Simulation summary

intermetallic Rb2Hg7 (P-3m1), r2SCAN-relaxed structure by r²SCAN+SOC => average Fermi velocity 6.86 ×10⁵ m/s
SnTa3S6 (P63/mcm), r2SCAN structure by DFT (r2SCAN) => average Fermi velocity 4.30 ×10⁵ m/s
intermetallic Li2AuIn (F-43m), r2SCAN-relaxed structure by hybrid DFT (HSE06) => average Fermi velocity 12.7 ×10⁵ m/s
LaB2C2 (P4/mbm), r2SCAN-relaxed structure by hybrid DFT (HSE06) => average Fermi velocity 9.07 ×10⁵ m/s
I (elemental iodine) (Immm), relaxed using the r2SCAN functional, a the shortest axis and c the longest by DFT (r2SCAN) (remark: without dispersion, so weakly bound layers or chains may lie too far apart; the lattice has imaginary phonons at 295 K in one or more functionals) => average Fermi velocity 13.5 ×10⁵ m/s
zirconium nickel hydride (ZrNiH3) (Cmcm), r²SCAN meta-GGA geometry, axes labelled b, c, a from longest to shortest by LAK => average Fermi velocity 4.60 ×10⁵ m/s
nickel antimonide (Ni3Sb) (Pmmn), r²SCAN meta-GGA geometry, axes labelled b, c, a from longest to shortest by r²SCAN+SOC => average Fermi velocity 4.40 ×10⁵ m/s
B2 YTl, r2SCAN-relaxed structure by hybrid DFT (HSE06) => average Fermi velocity 8.03 ×10⁵ m/s
lutetium germanide (LuGe2) (Cmcm), r2SCAN-relaxed structure, c < a < b by DFT-PBEsol => average Fermi velocity 8.37 ×10⁵ m/s
intermetallic Hf5GaSn3 (P63/mcm), r2SCAN-relaxed structure by hybrid DFT (HSE06) => average Fermi velocity 4.79 ×10⁵ m/s
cementite-type Pd3P, r2SCAN-relaxed structure, c < a < b by DFT (r2SCAN) => average Fermi velocity 5.19 ×10⁵ m/s
intermetallic ZrGa2 (Cmmm), r²SCAN meta-GGA geometry, axes labelled b, c, a from longest to shortest by DFT-PBEsol => average Fermi velocity 6.11 ×10⁵ m/s
molybdenum cobalt boride (MoCo2B4) (Immm), relaxed using the r2SCAN functional, a the shortest axis and c the longest by LAK => average Fermi velocity 4.62 ×10⁵ m/s
intermetallic LaZn2 (Imma), r²SCAN meta-GGA geometry, axes labelled b, c, a from longest to shortest by r²SCAN+SOC => average Fermi velocity 3.88 ×10⁵ m/s
Ti2Cu (I4/mmm), r2SCAN structure by DFT-PBEsol => average Fermi velocity 3.99 ×10⁵ m/s
intermetallic MgAg2In (Fm-3m), r2SCAN-relaxed structure by r²SCAN+SOC (remark: the lattice has imaginary phonons at 295 K in one or more functionals) => average Fermi velocity 14.5 ×10⁵ m/s
platinum telluride (PtTe) (R-3m), r2SCAN-relaxed structure by LAK (remark: without dispersion, so weakly bound layers or chains may lie too far apart) => average Fermi velocity 8.65 ×10⁵ m/s
intermetallic Ca5Pb3 (P63/mcm), r2SCAN-relaxed structure by DFT-PBEsol => average Fermi velocity 2.36 ×10⁵ m/s
Ta2Si (I4/mcm), r2SCAN structure by r²SCAN+SOC => average Fermi velocity 4.20 ×10⁵ m/s
D024 HfPd3 (P63/mmc), r2SCAN-relaxed structure by DFT (r2SCAN) => average Fermi velocity 6.38 ×10⁵ m/s
LiTl (Pm-3m), r2SCAN structure by LAK => average Fermi velocity 14.2 ×10⁵ m/s
Heusler ScNi2In, r2SCAN-relaxed structure by hybrid DFT (HSE06) => average Fermi velocity 7.10 ×10⁵ m/s
Hf2SnC MAX phase (P63/mmc), r2SCAN structure by hybrid DFT (HSE06) => average Fermi velocity 9.01 ×10⁵ m/s
intermetallic Li3Tl (Fm-3m), r2SCAN-relaxed structure by r²SCAN+SOC => average Fermi velocity 8.71 ×10⁵ m/s